r2SCAN gives Au1 Pd4 in I4/m, tetragonal a Fermi velocity (RMS average) of 3.63 10⁵ m/s, a plasma energy along the a direction of 5.17 eV, a plasma energy along the b direction of 5.17 eV and an intraband plasma frequency for c-axis polarisation of 5.07 eV.
r2SCAN gives ordered Sc0.25Al0.75N in Cm, monoclinic a maximum directional lattice thermal conductivity at 300 K from the Boltzmann transport equation with r2SCAN of 108.78 W/mK.
r²SCAN+rVV10 gives luzonite-type In0.25Ga0.75As a magnetic moment of 0.00 Bohr magnetons per atom.
r2SCAN predicts that O8 Pb2 Ti3 in Cm, monoclinic has a cell volume per atom of 12.2 Å^3/atom.
r2SCAN predicts that PrPd2Au4 in I4/mmm has a density ρ of 14.27 g/cc, an energy above the convex hull of competing phases of 33 meV/atom and a D(EF) of 0.39 per eV per atom.
HSE06 predicts that Ag1 Be2 Ga1 S4 in I-42m, tetragonal has a calculated smallest direct gap of 3.62 eV.
r2SCAN predicts that the (100) surface of Ca5Sn3O in I4/mcm has a work function of 3.09 eV.
r2SCAN predicts that Cu4 Sc3 Si4 in Immm, orthorhombic has an E_form of -0.65 eV per atom.